Calculated properties

- B2 TiCo in Pm-3m: DFT (LDA) average DOS within approximately ±0.4 eV of the Fermi level 1.360 states/eV per atom, maximum local spin moment 0.001 Bohr magnetons
- Hf$_4$S$_3$Se$_3$Te$_2$ in P1, No. 1, neutral antisite Se on the S sublattice (site 1 of 3), periodic cell with 24 atoms: DFT-r2SCAN average DOS within approximately ±0.4 eV of the Fermi level 0.144 states/eV per atom
- HfTaSi in P4/mbm, No. 127: AM05 average DOS within approximately ±0.4 eV of the Fermi level 0.504 states/eV per atom
- MnFe$_2$Co$_4$Pd$_2$ in P3m1, No. 156: DFT-r2SCAN average DOS within approximately ±0.4 eV of the Fermi level 0.729 states/eV per atom, spin polarisation of the electronic states near the Fermi level -60.31 %, maximum local spin moment 3.535 Bohr magnetons